Computed values

We ran r2SCAN on KTbGeS$_{4}$ (#4) (remark: 4f moments left out) and found that its magnetization M is 0.00 μ_B/atom.